Computed values

| crystal | case | theory | remark | relaxation energy (charge -2, from the geometry of charge -3) [eV] | Huang Rhys factor (charge -2, from the geometry of charge -3) | effective phonon energy (charge -2, along the -2/-3 configuration coordinate) [meV] | relaxation energy (charge -3, from the geometry of charge -2) [eV] | Huang Rhys factor (charge -3, from the geometry of charge -2) | effective phonon energy (charge -3, along the -2/-3 configuration coordinate) [meV] |
|---|---|---|---|---|---|---|---|---|---|
| cubic O3Y2 | Zn on the Y site (Zn_Y), Y site with O coordination number 6 and average bond distance 2.28 Å, supercell moment 1 μB for charge -2, 0 μB for charge -3 | DD-r2SCAN | it has rearranged away from the named sites; one charge is never the lowest (negative U); such values missed their lab check | 1.53 | 39 | 35 | 1.39 | 44 | 28 |